TiFeTe4 (space group P2/m) (-2% biaxial strain in the (100) plane) was studied in rVV10, where its unit-cell edge length a equals 6.558 Å, its length of lattice vector b equals 3.767 Å, its unit cell dimension c equals 6.323 Å, its theoretical density equals 6.529 g/cm^3, its ⟨dNN⟩ equals 2.675 Å and its minimum first-shell distance around Fe equals 2.638 Å. Li₂MnN₂ (space group P3̄m1) (uniaxially strained by -0.75% along [11̄00]) was studied in PET-OMat-S (machine-learned potential), where its elastic strain energy equals 0.492 meV per atom and its uniaxial stress (tension positive) equals -2.477 GPa. Within PBEsol+U, Cu₄InGa₃O₈ (space group P3̄m1) is found to have a theoretical band gap of 0.71 eV. Au₂In₃Bi (space group R3m) was studied in DFT-PBEsol, where its theoretical density equals 10.63 g/cm^3, its ⟨dNN⟩ equals 2.835 Å, its unit-cell edge length a equals 4.675 Å, its unit cell dimension c equals 23.45 Å and its average distance from the Bi site to its 4 nearest neighbors equals 2.937 Å. Ga2AlAs3 (space group Imm2) was studied in PBE+D3, where its theoretical minimum direct energy gap equals 0.762 eV. Within DFT-PBE, InAlBi₂ (space group Pmmm) (shear strain of +5.4% between the [001] and [100] directions) is found to have a density of electronic states g(E) within roughly 0.2 eV on either side of the Fermi level of 0.459 states/eV per atom, an avg. Fermi velocity vF of 9.459 10⁵ m/s, an elastic strain energy of 3.990 meV per atom and a τ of 0.810 GPa. CrMoN₂ (space group P3̄m1) ((0001) plane strained biaxially by +1.2%) was studied in DFT (LDA) (remark: doubtful), where its volume per atom equals 8.9 Å³ per atom. Within DFT-HSE06, Sr₂RuNbO₆ (space group I4/m) ((001) plane strained biaxially by +1.5%) is found to have a magnetization M of 0.10 μB/atom. Within DFT-r2SCAN, SnGe2Si3N8 (space group Pm) (at 5 GPa) (remark: doubtful) is found to have a hole effective mass (harmonic mean over directions) of 1.776 m₀. rutile SnO₂ (+2% biaxial strain parallel to (001), zero out-of-plane strain) was studied in DFT-PBE, where its elastic strain energy equals 9.479 meV per atom and its mean in-plane stress σ∥ (positive = tensile) equals 6.088 GPa. LiCaHfNbO6 (space group F-43m) was studied in DFT-HSE06, where its theoretical band gap equals 3.96 eV. Ta₂O₅ (space group Pmm2) was studied in DFT-r2SCAN, where its unit-cell edge length a equals 3.839 Å, its length of lattice vector b equals 7.334 Å, its unit cell dimension c equals 6.198 Å, its theoretical density equals 8.409 g/cm^3, its ⟨dNN⟩ equals 1.937 Å and its minimum first-shell distance around O equals 1.920 Å. Experimentally, Ta2O5 (phase not stated) has a density of 8.2 g/cm³ (printed as specific gravity). Within DFT-PBEsol, Zn₂SnGeO₆ (space group R3) ((0001) plane strained biaxially by +1.6%) is found to have a theoretical band gap of 1.26 eV. In₂GaP₃ (space group Cmc2₁) was studied in PET-OMat-S+D3(BJ) (machine-learned potential), where its lowest ω_opt(Γ) (< 0 if imaginary) equals 55.76 1/cm. Within DFT-PBEsol, Hf2N2O (space group Cm) is found to have a me* of 1.18 m₀. Within PET-MAD-S 1.6 (machine-learned potential), cubic InN ((111) plane strained biaxially by +3%) is found to have an elastic strain energy of 23.46 meV per atom and a mean in-plane stress σ∥ (positive = tensile) of 7.659 GPa.